{"compound": "orthorhombic AgSbS", "space_group": "Pnma", "method": "r²SCAN+rVV10", "average partial charge on silver by Bader partitioning [e]": 0.33, "average partial charge on antimony by Bader partitioning [e]": 0.45, "average partial charge on sulfur by Bader partitioning [e]": -0.78}
{"compound": "monoclinic C3H9Cl4SSb", "space_group": "C2/c", "method": "r²SCAN+rVV10", "average partial charge on antimony by Bader partitioning [e]": 1.68, "average partial charge on carbon by Bader partitioning [e]": -0.18, "average partial charge on hydrogen by Bader partitioning [e]": 0.11, "average partial charge on sulfur by Bader partitioning [e]": 0.39, "average partial charge on chlorine by Bader partitioning [e]": -0.63}
{"compound": "Ba2Ca4Bi3F2", "space_group": "I4/mmm", "method": "r²SCAN+rVV10", "average partial charge on barium by Bader partitioning [e]": 1.10, "average partial charge on calcium by Bader partitioning [e]": 1.42, "average partial charge on bismuth by Bader partitioning [e]": -2.01, "average partial charge on fluorine by Bader partitioning [e]": -0.91}
{"compound": "HgC2NH2I2", "space_group": "P-1", "method": "r²SCAN+rVV10", "average partial charge on mercury by Bader partitioning [e]": 0.53, "average partial charge on carbon by Bader partitioning [e]": 0.57, "average partial charge on nitrogen by Bader partitioning [e]": -1.30, "average partial charge on hydrogen by Bader partitioning [e]": 0.10, "average partial charge on iodine by Bader partitioning [e]": -0.29}